First-principles data

PW91 gives ordered Ca2TiSi0.5Ge0.5O6 (space group I4/mmm) (remark: doubtful: it includes the strain energy of another functional's geometry) a mixing energy relative to Ca2TiSiO6 and Ca2TiGeO6 in the P4/mmm structure of -1.905 meV per atom.